Calculated properties

r²SCAN+rVV10 predicts that In₂B₄PSb₅ (space group P3m1, no. 156) (+0.75% (0001) biaxial strain) has a perpendicular strain ε⊥ along the (0001) normal of -0.373 %.
hybrid DFT (HSE06) gives Sr3V2O8 (space group R-3m) (-1.5% biaxial strain in the (0001) plane) a perpendicular strain ε⊥ along the (0001) normal of 0.983 %.
DFT (r2SCAN) gives La₂Cu₂PbSn (space group P-6m2, no. 187) (-0.8% (0001) biaxial strain) a perpendicular strain ε⊥ along the (0001) normal of 0.882 %.
HSE06+D3 gives SnBiSe₃ (space group R-3, no. 148) (+0.8% (0001) biaxial strain) a perpendicular strain ε⊥ along the (0001) normal of -0.686 %.